Simulation summary

## orthorhombic BaSrZr₂O₆ (space group Imm2)
MACE-MPA-0 (machine-learned potential) results
remark: without LO-TO splitting
highest zone-center phonon: 741 cm⁻¹

## trigonal C₇Sn (space group P3m1)
DFT-PBEsol results
remark: without LO-TO splitting
highest zone-center phonon: 1209 cm⁻¹